TiOsO3 [R-3, rhombohedral] by r²SCAN+U+rVV10 → volume 10.4 Å³/atom
Ca2HgO2(O2) [C2/m, monoclinic] by r2SCAN → volume 15.5 Å³/atom
LuRh2B2 [I4/mmm, tetragonal] by r2SCAN → volume 12.6 Å³/atom
Au2SiTe3 [Cc, monoclinic] by HSE06 → volume 29.3 Å³/atom
Mg11Ni24VO36 [Cmmm] by r²SCAN+U → volume 9.2 Å³/atom
TaNbInC [P6_3/mmc, hexagonal] by r2SCAN → volume 16.1 Å³/atom
AgBO2 [Cc, monoclinic] by r2SCAN → volume 14.3 Å³/atom
LiTaIrGa [F-43m, cubic] by r²SCAN+rVV10 → volume 14.2 Å³/atom